Computed values

r2SCAN on HSE06 geometries gives Re incorporated on the Si sublattice in quartz (SiO2) [P3221, No. 154] (charge +2, spin 1/2, about C2 symmetry, nucleus: O with 1 Si at 1.72 Å and 1 Re at 1.77 Å, 1.77 Å from the atom with the most spin, mean of 2 alike) a ¹⁷O quadrupole coupling constant of -3.99 MHz and a Voronoi spin population of the atom of 0.070 electrons.

hybrid DFT (HSE06) gives interstitial Co in α-Bi2Te3 a Co–Te nearest-neighbour bond length for charge +2 of 2.58 Å and a Co–Te nearest-neighbour bond length for charge +1 of 2.84 Å.

G0W0@ωB97X-D3(BJ)//ωB97X-D3(BJ) gives gaseous MoOCl(OiPr) (name: chloro(isopropoxo)oxomolybdenum) (remark: not checked against measurements) an electron binding energy of occupied level 13, numbered downward from the highest with degenerate levels taken together of 13.6 eV, an electron binding energy of occupied level 14, numbered downward from the highest with degenerate levels taken together of 13.6 eV, an electron binding energy of occupied level 15, numbered downward from the highest with degenerate levels taken together of 14.2 eV, an electron binding energy of occupied level 16, numbered downward from the highest with degenerate levels taken together of 14.4 eV, an electron binding energy of occupied level 17, numbered downward from the highest with degenerate levels taken together of 14.5 eV and an electron binding energy of occupied level 18, numbered downward from the highest with degenerate levels taken together of 15.5 eV.

B3LYP-D4/C-PCM with no outer waters predicts that Hg(C5H7O2)(H2O)3⁺ (aq) (roughly seesaw, singlet, ligand bound by 1 C; ligand, in any protonation state: acetylacetonate) has a r(Hg–C_lig) of 2.142 Å, a shortest Hg–Ow bond distance of 2.215 Å and a longest Hg–OH2 bond length of 2.653 Å.

DFT (r2SCAN) predicts that an O atom (bonded to 4 In; 3.20 Å from the defect) at interstitial H (charge -1; as a hydroxyl; nearest metals In at 2.5 Å, In at 2.6 Å, In at 2.6 Å, In at 2.7 Å and In at 3.0 Å) in amorphous In2O3 (remark: not checked against measurements; a learned potential made the glass; it may ionize in a larger cell; metals trap two of the electrons, and in HSE06 such forms are almost never as stable as charge +1; includes a lasting rearrangement of the glass; without the cell's charged background, about 0.2 eV higher per unit of positive charge; with the core hole its sign may differ) has an initial-state ΔBE(O 1s) vs. the O mean in the defect-free film of 0.15 eV and a ΔEB(O 1s, initial state) with respect to the same site in the defect-free cell of -0.33 eV.

PBEsol on HSE06 geometries gives the H–H complex (H_i–H_i) in C-type Y2O3 (charge -1, spin 1/2, about C3 symmetry, nucleus: O with 4 Y at 2.26 to 2.35 Å and 1 H at 2.40 Å, 2.4 Å from the atom with the most spin, mean of 3 alike) (remark: this charge is never the stable one) a ¹⁷O hyperfine coupling (Axx + Ayy + Azz)/3 of -15.9 MHz, an anisotropic ¹⁷O hyperfine coupling constant b (A∥ = a + 2b) of -13.6 MHz, a ¹⁷O quadrupole coupling constant of -1.16 MHz and a Voronoi spin population of the atom of 0.086 electrons.

BEEF-vdW on rescaled rev-vdW-DF2 geometries gives Nb in place of one Si atom 2.6 Å below the Si-terminated MnP-type RhSi(011) surface (axes b < a < c) (remark: the same calculation in rev-vdW-DF2 missed its lab check on pure metals) an E_f(Nb_Si) with respect to solid Nb and Si of 1.43 eV.

DFT (r2SCAN) gives the S-for-Si substitution at the coincidence interface of N-terminated wurtzite AlN(000-1) on tetragonal MoSi2(110) (solute occupying the most open Si site, one per 0.71 nm², surface cells matched 4:9, rotated by 0.1°, AlN strained -2.8% and -3.1%) (remark: not checked against measurements; an idealized interface, with no sites tried inside the AlN) a segregation energy from substitutional solution in the MoSi2 bulk (negative when the solute is bound) of -1.27 eV.

ωB97M-V/SMD//B3LYP-D4 gives TS3 (aq.) of Si-O hydrolysis in cluster Si(OSiH3)F2-OSiH3 modelling SiO2 under acid, H3O⁺ (4 further explicit waters, etchant at 1 mol/L, associative path; at this point: Si-O breaks) a Si-O WBO (bond to leaving group) of 0.21, a q_IAO(central Si) of 2.01 e and a q_IAO(leaving O) of -0.86 e.

RPBE on rescaled r2SCAN geometries predicts that a suspended (0001)-oriented film, 0.71 nm in thickness, of WC [P-6m2, No. 187] (5 atomic layers, W-terminated on both sides, ordered Cl adlayer of 6.8 atoms/nm² on the top surface) (remark: not checked against measurements; the adsorbed atoms are so close that they probably repel and overlap) has a [E(slab + n Cl) − E(slab) − (n/2) E(Cl2)]/n without ZPE of -2.03 eV.

LAK on r2SCAN geometries gives an O atom (bonded to 2 In and 1 Ga at 1.86 to 2.09 Å) in a-InGaZnO (In:Ga:Zn = 1:1:2) (defect-free quenched configuration #8) (remark: such values missed their lab check; a learned potential made the glass) an oxygen-17 quadrupolar coupling C_Q of 5.19 MHz.

DFT (LDA) predicts that tetragonal (P42/nmc) Hf0.5Zr0.5O2 with Sr on 6.25% of the cation sites and W on 6.25% of the cation sites (stress-free, one quasi-random Hf14Zr14Sr2W2O64 cell) (remark: not checked against measurements; the tetragonal cell is distorted, and is tetragonal only on average) has a smallest of the three pseudocubic lattice parameters of 5.052 Å, an intermediate pseudo-cubic cell parameter of 5.082 Å and a longest cell edge in the pseudocubic setting of 5.132 Å.

DFT (r2SCAN) gives molybdenum substituted for silicon at the coincidence interface between silicon-terminated CoSi2(111) and tantalum-terminated WC-structured TaN(0001) (0.86 nm² of interface per solute atom, surface cell ratio 7:12, relative rotation 10.9°, residual TaN strain -2.2% / -2.2%) (remark: not checked against measurements; an idealized interface, with no sites tried inside the TaN; may depend strongly on the coverage; the solute relaxes over 1 Å off that site) a min E_seg vs. substitutional solute in bulk CoSi2 (E_seg < 0: segregation favored) of -0.36 eV.

RPBE predicts that the C–vacancy complex (C_i–V_Zr) in Al3Zr [Pm-3m, No. 221] (remark: not checked against measurements) has a relative formation energy of C (most stable site = 0) under extreme Al-rich conditions, at which a native defect forms at no energy cost of 0.06 eV, a relative formation energy of C (most stable site = 0) under extreme Zr-rich conditions, at which a native defect forms at no energy cost of 1.17 eV and a ΔEf relative to the most stable C site (midpoint chemical potentials) of 0.61 eV.

r2SCAN on HSE06 geometries gives the La–Ta complex (La_Zr–Ta_Hf) in HfZrO4 [Pc, No. 7] (polar orthorhombic phase, Hf and Zr in alternate (001) planes, charge -1, spin 1/2, about C1 symmetry, nucleus: O with 1 Ta at 2.14 Å, 2 Zr at 2.14 to 2.29 Å and 1 Hf at 2.20 Å, 2.14 Å from the atom with the most spin) (remark: in a test radical the isotropic part was over 25% off the all-electron value) a ¹⁷O hyperfine coupling (Axx + Ayy + Azz)/3 of -2.03 MHz and an anisotropic ¹⁷O hyperfine coupling constant b (A∥ = a + 2b) of -2.93 MHz.

DFT (r2SCAN) gives O_i defect in amorphous In-Ga-Zn oxide, cation ratio In:Ga:Zn = 1:4:1 (where, in charge state 0, a peroxide bond joins an O lying 1.92 and 1.95 Å from two Ga atoms to an O lying 2.03 Å from Ga and 2.06 Å from Zn) (remark: a learned potential made the glass; not checked against measurements, and a related check on crystals missed; a single hole may be bound too weakly; one site in one model; includes a lasting rearrangement of the glass) an effective U of the defect of -0.52 eV.

DFT (r2SCAN) gives an In atom (bonded to 4 O and 1 H; to 5 O without the defect; 2.02 Å from the defect) at an O vacancy holding one H (charge +1; as H on metal; the missing O was bonded to 4 In; nearest metals In at 2.1 Å, In at 2.1 Å, In at 2.5 Å, In at 2.9 Å and Zn at 3.7 Å) in amorphous In-Ga-Zn oxide (In:Ga:Zn = 10:1:1) (remark: such values missed their lab check, which had only other elements; a learned potential made the glass) a ¹¹⁵In NMR quadrupolar coupling parameter C_Q of 397 MHz and an electric field gradient asymmetry parameter of 0.24.

r2SCAN on r2SCAN+rVV10 geometries gives an O atom (in CHO2; bonded to C, and to La of the surface; accepting an H bond from O) of reacted HCOOH (split into CHO2 (on La) and H (on O)) on pristine hexagonal La2O3(0001) (surface coverage 0.83 nm⁻²) (remark: other products may be lower) an initial-state Bader charge of O (no core hole) of -1.27 e.

r2SCAN+rVV10 gives the reaction N2H4(g) → NH2* + NH2* (dissociative adsorption; NH2 goes to the Al adatom and NH2 to the Al rest atom) at an adatom and the nearest rest atom (bare Al and bare Al) on clean AlN(0001) with a 2×2 Al-adatom reconstruction (lateral cell area of 1.00 nm²) a length of the shorter of the two newly formed N–Al bonds in the product of 1.79 Å and a d(N–Al) in the product (longer of the two new bonds) of 1.91 Å.

binary-encounter-Bethe (BEB) theory on G0W0 levels//ωB97X-D3(BJ) predicts that gaseous Zr(OMe)4(PH3) (name: tetramethoxo(phosphine)zirconium) (remark: not checked against measurements) has a k_ion (Maxwellian electrons, kBT = 2 eV) of 7.7e-16 m³/s, a k_ion (Maxwellian electrons, kBT = 3 eV) of 6.2e-15 m³/s, a k_ion (Maxwellian electrons, kBT = 5 eV) of 4e-14 m³/s and a k_ion (Maxwellian electrons, kBT = 10 eV) of 2.1e-13 m³/s.

RPBE gives zirconium solute at the Σ3[1-10](112) symmetrical tilt grain boundary in body-centered cubic tungsten (solute coverage of one atom per 0.74 nm²) (remark: only its sign in r2SCAN was checked against measurements) a Rice-Wang embrittlement energy per solute atom, signed negative for embrittlers and positive for cohesion enhancers, solute at its lowest-energy site on either fracture surface of -1.29 eV.

rev-vdW-DF2 gives the band of the bend of SiH bonded to three Si (6 modes per cell) at the reacting site after the step N-H* + HfCl4 → N-HfCl3* + HCl on (2×1)-reconstructed Si(100) surface with each dimer capped by one NH2 and one H and all NH2 on the same side of the row (A_cell = 1.2 nm²) (remark: the product may have lower forms) an intensity-weighted ⟨ν̃_harm⟩ of 595 1/cm.

r2SCAN with half a core hole gives an O atom (neighbours Ga at 1.84 Å (which has 4 O), Ga at 1.87 Å (4 O), Zn at 1.93 Å (4 O)) in amorphous Ga-Zn-O with Ga:Zn = 2:1 (melt-quench model no. 5, without defects, 1 eV smearing, energy calibration from the experimental ZnO peak position) (remark: such values missed their lab check; a learned potential made the glass) an O K-edge onset energy (σ = 0.25 Mb) of 532.70 eV, a center of gravity of the O K-edge absorption from 528 to 548 eV of 539.28 eV, a position of the 1st of 3 absorption peaks at the O K edge of 534.6 eV, an energy of the 2nd of 3 maxima in the oxygen K-edge X-ray absorption spectrum of 538.4 eV and an energy of the 3rd of 3 peaks in the O K-edge XAS spectrum of 540.2 eV.

DFT (r2SCAN) predicts that an O atom (bonded to 2 In and 1 Ga; 3.54 Å from the defect) at an O vacancy (charge 0; the missing O was bonded to 3 In and 1 Ga; nearest metals In at 2.0 Å, In at 2.1 Å, In at 2.1 Å, Ga at 2.3 Å and Ga at 4.0 Å) in amorphous In-Ga-O with In:Ga = 2:1 (remark: not checked against measurements; a learned potential made the glass; it may ionize in a larger cell; with the core hole its sign may differ) has an initial-state ΔBE(O 1s) vs. the O mean in the defect-free film of -0.39 eV and a ΔEB(O 1s, initial state) with respect to the same site in the defect-free cell of -0.01 eV.